Simulation summary

Na2PdSnF8 (P-1, triclinic) | DFT-HSE06 | calculated energy gap 3.63 eV
Ca8Pt2In (C2/m, monoclinic) | DFT-r2SCAN | calculated energy gap 0.00 eV